First-principles data

Calculations on the reaction Si-H* + HfCp(NMe2)3 → Si-Hf(C5H5)(NMe2)2* + HNMe2 (ligand exchange on a hydrogen-ended surface) on Si(100)-(2×1)-H with singly H-terminated dimer atoms (lateral cell area of 1.18 nm²) with transition-state theory on rev-vdW-DF2//r2SCAN+rVV10 (remark: not checked against measurements) yield a log k (base 10, s⁻¹) referenced to the adsorbed state, T = 100 °C of 5.0, a log k (base 10, s⁻¹) referenced to the adsorbed state, T = 200 °C of 6.6, a log k (base 10, s⁻¹) referenced to the adsorbed state, T = 300 °C of 7.6 and a log k (base 10, s⁻¹) referenced to the adsorbed state, T = 400 °C of 8.3. Calculations on one Ni atom on free-standing monolayer 1H-WSe2 with two neighbouring empty Se columns (at its deepest site) with r2SCAN+rVV10 yield a distance from the sheet's mid-plane of 1.12 Å, a Bader charge on the Ni atom of -0.22 e, a Ni magnetic moment (Hirshfeld) of 0.00 Bohr magnetons, a total spin magnetic moment of 0 Bohr magnetons, a d_min(Ni–Se) of 2.32 Å and a d_min(Ni–W) of 2.35 Å. Calculations on (Mg, Ti)-codoped w-AlN with Mg on 16.7% and Ti on 16.7% of cation sites ((0001) film, -1% biaxial strain, one Al₃₂Mg₈Ti₈N₄₈ SQS) with GGA-PBEsol (remark: not checked against measurements) yield an a of 3.161 Å and a c-axis lattice parameter of 5.054 Å. With r2SCAN+rVV10, we obtain for one Ir adatom at the triangular-microfaceted B step of the Cu(111) surface (remark: this method missed its lab check on metal adatoms; one such structure, met by chance) a free-atom-referenced adsorption energy once the atom has entered or restructured the surface of -6.458 eV.